Simulation summary

HSE06 hybrid DFT gives interstitial O in monoclinic ZrO2 (P21/c) (charge -1, spin 1/2, about C1 symmetry, nucleus: Zr with 8 O at 2.07 to 2.36 Å, 2.21 Å from the atom with the most spin) (remark: this charge is never the stable one; the isotropic part lacks core polarization) a b(⁹¹Zr) (axial hf coupling, A∥ = a + 2b) of 0.49 MHz. r²SCAN on HSE06 geometries predicts that Al on Zr's site next to a vacancy of O in HfZrO4 (Pc) (polar orthorhombic phase, Hf and Zr in alternate (001) planes, charge +2, spin 1/2, on the O site with 2 Hf and 2 Zr at a mean 2.19 Å, about C1 symmetry, nucleus: Zr with 7 O at 2.04 to 2.29 Å, 3.69 Å from the atom with the most spin) (remark: the isotropic part lacks core polarization; in a test radical the isotropic part was over 25% off the all-electron value) has a b(⁹¹Zr) (axial hf coupling, A∥ = a + 2b) of -0.28 MHz.